{"formula": "corundum (aluminum oxide)", "case": "Cr interstitial", "xc": "r2SCAN", "remark": "a lower state may be missing; the guest may have taken a host atom's site", "unpaired-electron count n_unp at a net charge of +4": 2, "unpaired-electron count n_unp at a net charge of +3": 3, "Cr site-projected magnetic moment inside the PAW augmentation sphere, defect charge +4 [μ_B]": 1.87, "Cr site-projected magnetic moment inside the PAW augmentation sphere, defect charge +3 [μ_B]": 2.62}
{"formula": "In4AsP3", "sg": "P-43m", "case": "P-site Ge, an ordered alloy", "xc": "r²SCAN+rVV10", "unpaired-electron count n_unp at a net charge of 0": 1, "unpaired-electron count n_unp at a net charge of -1": 0.0, "Ge site-projected magnetic moment inside the PAW augmentation sphere, defect charge 0 [μ_B]": 0.18}
{"formula": "rutile SnO2", "sg": "P42/mnm", "case": "interstitial W", "xc": "r2SCAN", "remark": "the spin is unsure; a lower state may be missing; the guest may have taken a host atom's site", "unpaired-electron count n_unp at a net charge of +6": 0.0}
{"formula": "ScAl7N8", "sg": "Cm", "case": "Re on Sc's site, an ordered alloy", "xc": "r2SCAN", "remark": "the spin is unsure", "unpaired-electron count n_unp at a net charge of +4": 0.0, "unpaired-electron count n_unp at a net charge of +3": 1, "unpaired-electron count n_unp at a net charge of +2": 2, "unpaired-electron count n_unp at a net charge of +1": 1, "unpaired-electron count n_unp at a net charge of 0": 0.0, "unpaired-electron count n_unp at a net charge of -2": 0.0}
{"formula": "HfZrO4", "sg": "P-1", "case": "Na on Hf's site, an ordered alloy", "xc": "r2SCAN", "unpaired-electron count n_unp at a net charge of -1": 0.0, "unpaired-electron count n_unp at a net charge of -2": 1, "unpaired-electron count n_unp at a net charge of -3": 0.0}
{"formula": "indium gallium zinc oxide", "sg": "R3m", "case": "In-site Sr", "xc": "r2SCAN", "unpaired-electron count n_unp at a net charge of 0": 1, "unpaired-electron count n_unp at a net charge of -1": 0.0}
{"formula": "tetragonal PTO", "sg": "P4mm", "case": "O-site Cl, on the 1b site with 1 Ti neighbours at a mean 1.76 Å", "xc": "r2SCAN", "unpaired-electron count n_unp at a net charge of +1": 0.0, "unpaired-electron count n_unp at a net charge of 0": 1}
{"formula": "monoclinic gallium(III) oxide", "case": "Ga-site Nb, on the 4i site with 6 O neighbours at a mean 2.00 Å", "xc": "r2SCAN", "remark": "a lower state may be missing; the spin is unsure", "unpaired-electron count n_unp at a net charge of +2": 0.0, "unpaired-electron count n_unp at a net charge of +1": 1, "Nb site-projected magnetic moment inside the PAW augmentation sphere, defect charge +1 [μ_B]": 0.78}